Computed values

Crystal; System; Method; Remark; Heat of reaction at 298 K (ΔH) [eV]
the reaction MoCp(CO)2(NO)(g) + 11/3 O3(g) → Mo(s) + 7 CO2(g) + 5/2 H2(g) + 1/2 N2(g); -; CCSD(T) with measured sublimation enthalpies; -; -31.82
reaction Ru(tmm)(CO)3(g) + 11/2 O2(g) → Ru(s) + 4 CO2(g) + 3 CO(g) + 3 H2O(g); tmm: trimethylenemethane; ωB97M-V with measured sublimation enthalpies; this method missed its lab check; -23.20